First-principles data

1. orthorhombic Ag$_2$SbBS$_4$ (space group Pmn2$_1$), (010) surface, terminated by 2 Ag, with 2 S beneath: r2SCAN surface formation energy 0.25 J/m^2
2. monoclinic barium hafnium oxide BaHf$_2$O$_5$ (space group C2/m), Cl$_{O}$, 4i site at (0.3, 0, 0.62), under the growth conditions most favorable for the defect: r2SCAN with HSE06 band edges (remark: further charges may be stable) formation energy ΔE$_f$ with the Fermi level at the center of the bandgap -0.60 eV
3. Al3.5Ir0.5C3 (space group R-3m), random alloy: HSE06 calculated E$_{gap}$ 0.90 eV
4. ordered zincblende Si$_{0.5}$Ge$_{0.5}$ (space group F-43m), boron interstitial migration, q=+1: HSE06 migration energy (E$_m$) for three-dimensional transport 0.72 eV
5. tetragonal AgGaS$_2$, Va$_{S}$: DD-RSH-CAM PL band width W(300 K) for hole capture by the -1 state 0.34 eV
6. Li2CdSnS4 (space group Pmn21), Al on Sn's site, in the growth that favours it most: r2SCAN with HSE06 band edges formation energy ΔE$_f$ with the Fermi level at the center of the bandgap 0.52 eV
7. Ga2Si2O7 (space group P21/c), Mg on Ga's site, in the growth that favours it most: r2SCAN with HSE06 band edges defect formation energy ΔH$_D$,q (q = +1, E$_F$ = E$_V$) 1.69 eV, defect formation energy ΔH$_D$,q (q = 0, E$_F$ = E$_V$) 1.73 eV, defect formation energy ΔH$_D$,q (q = -1, E$_F$ = E$_V$) 3.28 eV
8. tetragonal rubidium aluminum fluoride RbAlF$_4$ (space group P4/mbm), (101) surface, terminated by half a layer of F, with half a layer of F, RbAl, 2 F, 2 F and RbAl beneath, from the bulk band edges: HSE06 ionization potential 10.18 eV